Simulation summary

With sX-LDA, we obtain for a free-standing 2D crystal of Hf2Se6Sn an ionisation energy of 6.5 eV.
Calculations on the (11-20) surface of In5N2PAs2 [R3m] (7.9 Å film) with BEEF-vdW yield an ionisation energy of 5.3 eV.